Simulation summary

PBEsol on r2SCAN+rVV10 geometries gives an unsupported (110) thin film of polar orthorhombic HfO₂ (space group Pmn21) with a thickness of 5 metal-atom layers (indices for (a, b, c) = (3.4, 5.1, 3.8) Å, 4 H₂O(ads) per 47 Å² on each side) (remark: not checked against measurements) an E − E_ref (ref.: bulk monoclinic P21/c with isolated H₂O at 0 K) of -16.6 meV per cation and an energy of the parent bulk crystal relative to the bulk monoclinic (P21/c) phase of 115.1 meV per cation.
r2SCAN+rVV10 gives a freestanding (010)-oriented antipolar Pbca ZrO₂ thin film with a thickness of 6 cation layers (indices for (a, b, c) = (10.1, 5.3, 5.1) Å, 2 H₂O(ads) per 51 Å² on each side) (remark: not checked against measurements) an E − E_ref (ref.: bulk monoclinic P21/c with isolated H₂O at 0 K) of 166.0 meV per cation and an energy of the parent bulk crystal relative to the bulk monoclinic (P21/c) phase of 21.0 meV per cation.
r2SCAN on r2SCAN+rVV10 geometries gives a vacuum-separated Hf₀.₅Zr₀.₅O₂ (001) slab containing 4 cation layers and constructed from the monoclinic structure (space group P21/c) (Hf and Zr on alternating planes, each surface covered with 2 H₂O per 27 Å² cell) (remark: not checked against measurements) an E − E_ref (ref.: bulk monoclinic P21/c with isolated H₂O at 0 K) of -37.3 meV per cation and an energy of the parent bulk crystal relative to the bulk monoclinic (P21/c) phase of 0.3 meV per cation.